Calculated properties

[PBE0-D3(BJ)//ωB97X-D3(BJ)] gas-phase dissociative ionization e⁻ + MoCp → Mo + Cp⁺ + 2 e⁻ (remark: not checked against measurements): thermochemical threshold energy at 0 K = 10.45 eV
[r2SCAN-D4//ωB97X-D3(BJ)] the gas-phase dissociative ionization e⁻ + YOF → YF + O⁺ + 2 e⁻ (remark: not checked against measurements): thermochemical threshold energy at 0 K = 20.40 eV
[ωB97M-V//ωB97X-D3(BJ)] dissociative ionization of gaseous CHF2CF2CHF2 into CHF2CFCHF2 + F⁺ + 2 e⁻ by electron impact, parent molecule: 1,1,2,2,3,3-hexafluoropropane: thermochemical threshold energy at 0 K = 22.46 eV
[PBE0-D3(BJ)//ωB97X-D3(BJ)] the gas-phase dissociative ionization e⁻ + SF2Br → SF2 + Br⁺ + 2 e⁻ (remark: not checked against measurements): thermochemical threshold energy at 0 K = 12.57 eV
[r2SCAN-D4//ωB97X-D3(BJ)] the gas-phase ion-pair formation e⁻ + HfF4(OMe2) → HfF4⁻ + Me2O⁺ + e⁻ (remark: not checked against measurements): thermochemical threshold energy at 0 K = 9.92 eV
[ωB97M-V//ωB97X-D3(BJ)] the gas-phase ion-pair formation e⁻ + SnHEt2 → SnEt2⁺ + H⁻ + e⁻ (remark: not checked against measurements): thermochemical threshold energy at 0 K = 8.60 eV
[ωB97M-V//ωB97X-D3(BJ)] e + RuO2Br2 → O + RuOBr2+ + 2e (dissociative ionization, gas phase) (remark: not checked against measurements): thermochemical threshold energy at 0 K = 13.14 eV
[B2GP-PLYP-D3(BJ)//ωB97X-D3(BJ)] the gas-phase dissociative ionization e⁻ + TaH2Cl3 → TaH2Cl2 + Cl⁺ + 2 e⁻ (remark: not checked against measurements): thermochemical threshold energy at 0 K = 17.12 eV
[B2GP-PLYP-D3(BJ)//ωB97X-D3(BJ)] gas-phase dissociative ionization e⁻ + RuCpCl(CO) → RuCp(CO) + Cl⁺ + 2 e⁻ (remark: not checked against measurements): thermochemical threshold energy at 0 K = 17.05 eV
[PBE0-D3(BJ)//ωB97X-D3(BJ)] the gas-phase dissociative ionization e⁻ + SbOF3 → SbOF2 + F⁺ + 2 e⁻ (remark: not checked against measurements): thermochemical threshold energy at 0 K = 20.89 eV
[r2SCAN-D4//ωB97X-D3(BJ)] dissociative ionization of gaseous AlCl(OSiH3) into Al(OSiH3) + Cl⁺ + 2 e⁻ by electron impact (remark: not checked against measurements): thermochemical threshold energy at 0 K = 16.31 eV
[ωB97M-V//ωB97X-D3(BJ)] gas-phase dissociative ionization e⁻ + Mo(CO)2(CNMe) → Mo(CO)2 + CNMe⁺ + 2 e⁻, CNMe: methyl isocyanide (remark: not checked against measurements; a ground state's spin is unsure): thermochemical threshold energy at 0 K = 13.74 eV
[r2SCAN-D4//ωB97X-D3(BJ)] gas-phase ion-pair formation e⁻ + CuCp(OH) → Cu(OH)⁻ + Cp⁺ + e⁻ (remark: not checked against measurements; the double hybrid and the other functionals disagree): thermochemical threshold energy at 0 K = 9.51 eV
[B2GP-PLYP-D3(BJ)//ωB97X-D3(BJ)] dissociative ionization of gaseous ZrCl3(OAc) to ZrCl3⁺ + OAc + 2e⁻ by electron impact (remark: not checked against measurements): thermochemical threshold energy at 0 K = 13.20 eV
[CCSD(T)//ωB97X-D3(BJ)] e + MoSCl3 → Cl + MoSCl2+ + 2e (dissociative ionization, gas phase) (remark: not checked against measurements; some of this molecule's thresholds have a large triples correction): thermochemical threshold energy at 0 K = 12.04 eV
[PBE0-D3(BJ)//ωB97X-D3(BJ)] gas-phase dissociative ionization e⁻ + W(CO)5(CNMe) → W(CO)4(CNMe) + CO⁺ + 2 e⁻, CNMe: methyl isocyanide (remark: not checked against measurements): thermochemical threshold energy at 0 K = 16.03 eV
[B2GP-PLYP-D3(BJ)//ωB97X-D3(BJ)] the gas-phase dissociative ionization e⁻ + SiCl3(NSi2H6) → SiCl3 + NSi2H6⁺ (rearranged) + 2 e⁻ (remark: not checked against measurements): thermochemical threshold energy at 0 K = 10.71 eV
[PBE0-D3(BJ)//ωB97X-D3(BJ)] polar dissociation of an isolated GaClI2 molecule to GaClI⁺ and I⁻ by electron impact (remark: not checked against measurements): thermochemical threshold energy at 0 K = 7.62 eV
[B2GP-PLYP-D3(BJ)//ωB97X-D3(BJ)] the gas-phase dissociative electron attachment e⁻ + SnCl3 → SnCl2⁻ + Cl (remark: not checked against measurements): thermochemical threshold energy at 0 K = 0.18 eV
[ωB97M-V//ωB97X-D3(BJ)] the gas-phase dissociative ionization e⁻ + BCl2(NEt2) → BCl2 + NEt2⁺ (rearranged) + 2 e⁻ (remark: not checked against measurements): thermochemical threshold energy at 0 K = 10.51 eV
[B2GP-PLYP-D3(BJ)//ωB97X-D3(BJ)] gas-phase ion-pair formation e⁻ + Si(OH)2(OEt) → Si(OH)2⁺ + OEt⁻ + e⁻ (remark: not checked against measurements): thermochemical threshold energy at 0 K = 10.26 eV
[B2GP-PLYP-D3(BJ)//ωB97X-D3(BJ)] gas-phase dissociative ionization e⁻ + FeCp(SiH3)(CO) → FeCp(CO) + SiH3⁺ + 2 e⁻ (remark: not checked against measurements; spin-contaminated): thermochemical threshold energy at 0 K = 10.63 eV
[PBE0-D3(BJ)//ωB97X-D3(BJ)] the gas-phase ion-pair formation e⁻ + AcOH → CH3CO⁺ + OH⁻ + e⁻, parent molecule: acetic acid (remark: not checked against measurements): thermochemical threshold energy at 0 K = 10.08 eV
[B2GP-PLYP-D3(BJ)//ωB97X-D3(BJ)] the gas-phase dissociative ionization e⁻ + CHFBrI → CHFBr + I⁺ + 2 e⁻ (remark: this method's mean absolute error is over its lab check's limit): thermochemical threshold energy at 0 K = 12.31 eV
[r2SCAN-D4//ωB97X-D3(BJ)] gas-phase dissociative electron attachment e⁻ + IrCp(chd) → Ir(chd) + Cp⁻, chd: 1,3-cyclohexadiene (remark: not checked against measurements): thermochemical threshold energy at 0 K = 3.52 eV
[B2GP-PLYP-D3(BJ)//ωB97X-D3(BJ)] gas-phase DEA channel Mo(C2H4)(CO) + e⁻ → Mo(C2H4)⁻ + CO (remark: not checked against measurements; a ground state's spin is unsure): thermochemical threshold energy at 0 K = 0.78 eV
[PBE0-D3(BJ)//ωB97X-D3(BJ)] dissociative attachment process e + FeOF → O⁻ + FeF in the gas phase (remark: not checked against measurements; a ground state's spin is unsure): thermochemical threshold energy at 0 K = 2.90 eV
[B2GP-PLYP-D3(BJ)//ωB97X-D3(BJ)] gas-phase ion-pair formation e⁻ + GaMe2(OH2) → GaMe2⁻ + H2O⁺ + e⁻ (remark: not checked against measurements): thermochemical threshold energy at 0 K = 11.83 eV
[r2SCAN-D4//ωB97X-D3(BJ)] dissociative ionization of gaseous HfF3(NH3) to HfF3⁺ + NH3 + 2e⁻ by electron impact (remark: not checked against measurements): thermochemical threshold energy at 0 K = 8.96 eV
[CCSD(T)//ωB97X-D3(BJ)] gas-phase dissociative electron attachment e⁻ + BBr3(OMe2) → BBr2(OMe2)⁻ (as loosely held pieces) + Br (remark: not checked against measurements): thermochemical threshold energy at 0 K = 2.86 eV
[ωB97M-V//ωB97X-D3(BJ)] gas-phase dissociative ionization e⁻ + InMe2(OCH2CF3) → InMe(OCH2CF3) + CH3⁺ + 2 e⁻ (remark: not checked against measurements): thermochemical threshold energy at 0 K = 12.48 eV
[ωB97M-V//ωB97X-D3(BJ)] gas-phase dissociative electron attachment e⁻ + SiMe3(NMe2) → SiMe2(NMe2) + CH3⁻ (remark: not checked against measurements): thermochemical threshold energy at 0 K = 3.89 eV